formula  symmetry  method  remark  energy relative to the composition-weighted average of MgO2 and MgTe2 in their Pa-3 forms [meV atom⁻¹]
Mg4Te7O  R3  HSE06  doubtful: it includes the strain energy of another functional's geometry  61.69